Simulation summary

* CrCu2Se4, Bi incorporated on the Cu sublattice (Bi_Cu) in a sheet, substituted fraction x = 1/8: r²SCAN+rVV10 net μ_spin per cell 2 Bohr magnetons, maximum local spin moment 1.572 Bohr magnetons
* GaAg2BO4 (space group I-4), Ni incorporated on the Ag sublattice (Ni_Ag) (site 2 of 2), doped with 12.5% nickel: LDA net μ_spin per cell 1.087 Bohr magnetons, maximum local spin moment 0.995 Bohr magnetons
* Al4Ga2InP7 (space group Imm2), neutral antisite Ga on the P sublattice (Ga_P) (site 2 of 7), 28 atoms per supercell: TASK (remark: doubtful: the moment doesn't fit the electron count, so bands are partly filled on this k-mesh) net μ_spin per cell 1 Bohr magnetons, maximum local spin moment 0.229 Bohr magnetons
* GaCdInF6 (space group P312), neutral F self-interstitial (F_i), 27 atoms per supercell: r²SCAN net μ_spin per cell 1 Bohr magnetons